Calculations on WC-type niobium mononitride with optB88-vdW yield a density of electronic states g(E) within roughly 0.4 eV on either side of the Fermi level of 0.159 states/eV per atom.
Calculations on SnV3Ta2 in P63/mmc with r2SCAN+D3(BJ)-ATM yield a density of electronic states g(E) within roughly 0.4 eV on either side of the Fermi level of 1.077 states/eV per atom.
With r²SCAN, we obtain for a Zr-for-Hf substitution (13-fold site) in CuHf3 in P4/mmm (1/24 substitution) a density of electronic states g(E) within roughly 0.4 eV on either side of the Fermi level of 0.862 states/eV per atom.
Calculations on a Ge-for-In substitution (6-fold site) in InAgNi2 in P-3m1 (1/9 substitution) with HSE yield a density of electronic states g(E) within roughly 0.4 eV on either side of the Fermi level of 0.410 states/eV per atom.